{"compound": "gaseous HfMeCl2", "system": "name: dichloro(methyl)hafnium", "method": "binary-encounter-Bethe (BEB) theory on G0W0 levels//ωB97X-D3(BJ)", "remark": "not checked against measurements", "electron-impact ionization rate constant (Maxwellian EEDF, Te = 2 eV) [m³/s]": 5.9e-16, "electron-impact ionization rate constant (Maxwellian EEDF, Te = 3 eV) [m³/s]": 4.1e-15, "electron-impact ionization rate constant (Maxwellian EEDF, Te = 5 eV) [m³/s]": 2.4e-14, "electron-impact ionization rate constant (Maxwellian EEDF, Te = 10 eV) [m³/s]": 1.2e-13}
{"compound": "gaseous Ru(CO)3(NCMe)", "system": "name: (acetonitrile)tricarbonylruthenium", "method": "binary-encounter-Bethe (BEB) theory on G0W0 levels//ωB97X-D3(BJ)", "remark": "not checked against measurements", "electron-impact ionization rate constant (Maxwellian EEDF, Te = 2 eV) [m³/s]": 1.5e-15, "electron-impact ionization rate constant (Maxwellian EEDF, Te = 3 eV) [m³/s]": 7.8e-15, "electron-impact ionization rate constant (Maxwellian EEDF, Te = 5 eV) [m³/s]": 3.8e-14, "electron-impact ionization rate constant (Maxwellian EEDF, Te = 10 eV) [m³/s]": 1.7e-13}
{"compound": "gaseous MoCpF", "system": "name: (cyclopentadienyl)fluoromolybdenum", "method": "binary-encounter-Bethe (BEB) theory on G0W0 levels//ωB97X-D3(BJ)", "remark": "not checked against measurements", "electron-impact ionization rate constant (Maxwellian EEDF, Te = 2 eV) [m³/s]": 1.6e-15, "electron-impact ionization rate constant (Maxwellian EEDF, Te = 3 eV) [m³/s]": 7.9e-15, "electron-impact ionization rate constant (Maxwellian EEDF, Te = 5 eV) [m³/s]": 3.6e-14, "electron-impact ionization rate constant (Maxwellian EEDF, Te = 10 eV) [m³/s]": 1.5e-13}
{"compound": "gaseous Se(OH)(OEt)", "system": "name: ethoxo(hydroxo)selenium", "method": "binary-encounter-Bethe (BEB) theory on G0W0 levels//ωB97X-D3(BJ)", "remark": "not checked against measurements", "electron-impact ionization rate constant (Maxwellian EEDF, Te = 2 eV) [m³/s]": 4e-16, "electron-impact ionization rate constant (Maxwellian EEDF, Te = 3 eV) [m³/s]": 2.9e-15, "electron-impact ionization rate constant (Maxwellian EEDF, Te = 5 eV) [m³/s]": 1.8e-14, "electron-impact ionization rate constant (Maxwellian EEDF, Te = 10 eV) [m³/s]": 9.3e-14}
{"compound": "gaseous CHF2Br", "system": "name: bromodifluoromethane", "method": "binary-encounter-Bethe (BEB) theory on G0W0 levels//ωB97X-D3(BJ)", "remark": "not checked against measurements", "electron-impact ionization rate constant (Maxwellian EEDF, Te = 2 eV) [m³/s]": 1.2e-16, "electron-impact ionization rate constant (Maxwellian EEDF, Te = 3 eV) [m³/s]": 1.2e-15, "electron-impact ionization rate constant (Maxwellian EEDF, Te = 5 eV) [m³/s]": 8.5e-15, "electron-impact ionization rate constant (Maxwellian EEDF, Te = 10 eV) [m³/s]": 4.9e-14}
{"compound": "gaseous TeO3", "system": "name: tellurium trioxide", "method": "binary-encounter-Bethe (BEB) theory on Hartree-Fock orbitals with an ωB97M-V threshold", "remark": "not checked against measurements", "electron-impact ionization rate constant (Maxwellian EEDF, Te = 2 eV) [m³/s]": 4.1e-17, "electron-impact ionization rate constant (Maxwellian EEDF, Te = 3 eV) [m³/s]": 5.6e-16}
{"compound": "gaseous CF3COF", "system": "name: trifluoroacetyl fluoride", "method": "binary-encounter-Bethe (BEB) theory on G0W0 levels//ωB97X-D3(BJ)", "remark": "not checked against measurements", "electron-impact ionization rate constant (Maxwellian EEDF, Te = 2 eV) [m³/s]": 1.9e-17, "electron-impact ionization rate constant (Maxwellian EEDF, Te = 3 eV) [m³/s]": 3.2e-16, "electron-impact ionization rate constant (Maxwellian EEDF, Te = 5 eV) [m³/s]": 3.8e-15, "electron-impact ionization rate constant (Maxwellian EEDF, Te = 10 eV) [m³/s]": 3.3e-14}
{"compound": "gaseous GaCl2(NH3)", "system": "name: amminedichlorogallium", "method": "binary-encounter-Bethe (BEB) theory on G0W0 levels//ωB97X-D3(BJ)", "remark": "not checked against measurements", "electron-impact ionization rate constant (Maxwellian EEDF, Te = 2 eV) [m³/s]": 5.3e-16, "electron-impact ionization rate constant (Maxwellian EEDF, Te = 3 eV) [m³/s]": 3.8e-15, "electron-impact ionization rate constant (Maxwellian EEDF, Te = 5 eV) [m³/s]": 2.2e-14, "electron-impact ionization rate constant (Maxwellian EEDF, Te = 10 eV) [m³/s]": 1e-13}
{"compound": "gaseous Te(NH2)(OtBu)", "system": "name: amido(tert-butoxo)tellurium", "method": "binary-encounter-Bethe (BEB) theory on G0W0 levels//ωB97X-D3(BJ)", "remark": "not checked against measurements", "electron-impact ionization rate constant (Maxwellian EEDF, Te = 2 eV) [m³/s]": 9.6e-16, "electron-impact ionization rate constant (Maxwellian EEDF, Te = 3 eV) [m³/s]": 6.1e-15, "electron-impact ionization rate constant (Maxwellian EEDF, Te = 5 eV) [m³/s]": 3.4e-14, "electron-impact ionization rate constant (Maxwellian EEDF, Te = 10 eV) [m³/s]": 1.6e-13}
{"compound": "gaseous Co(C2Me2)(CO)(NO)", "system": "name: (2-butyne)(carbonyl)(nitrosyl)cobalt", "method": "binary-encounter-Bethe (BEB) theory on G0W0 levels//ωB97X-D3(BJ)", "remark": "not checked against measurements; spin-contaminated", "electron-impact ionization rate constant (Maxwellian EEDF, Te = 2 eV) [m³/s]": 6.8e-16, "electron-impact ionization rate constant (Maxwellian EEDF, Te = 3 eV) [m³/s]": 4.4e-15, "electron-impact ionization rate constant (Maxwellian EEDF, Te = 5 eV) [m³/s]": 2.6e-14, "electron-impact ionization rate constant (Maxwellian EEDF, Te = 10 eV) [m³/s]": 1.3e-13}
{"compound": "gaseous SiMe3(OCH2CF3)", "system": "name: trimethyl(2,2,2-trifluoroethoxy)silane", "method": "binary-encounter-Bethe (BEB) theory on G0W0 levels//ωB97X-D3(BJ)", "remark": "not checked against measurements", "electron-impact ionization rate constant (Maxwellian EEDF, Te = 2 eV) [m³/s]": 2.3e-16, "electron-impact ionization rate constant (Maxwellian EEDF, Te = 3 eV) [m³/s]": 2.4e-15, "electron-impact ionization rate constant (Maxwellian EEDF, Te = 5 eV) [m³/s]": 2e-14, "electron-impact ionization rate constant (Maxwellian EEDF, Te = 10 eV) [m³/s]": 1.2e-13}
{"compound": "gaseous ZrMeCl", "system": "name: chloro(methyl)zirconium", "method": "binary-encounter-Bethe (BEB) theory on G0W0 levels//ωB97X-D3(BJ)", "remark": "not checked against measurements; a ground state's spin is unsure", "electron-impact ionization rate constant (Maxwellian EEDF, Te = 2 eV) [m³/s]": 1.2e-15, "electron-impact ionization rate constant (Maxwellian EEDF, Te = 3 eV) [m³/s]": 6.4e-15, "electron-impact ionization rate constant (Maxwellian EEDF, Te = 5 eV) [m³/s]": 2.9e-14, "electron-impact ionization rate constant (Maxwellian EEDF, Te = 10 eV) [m³/s]": 1.2e-13}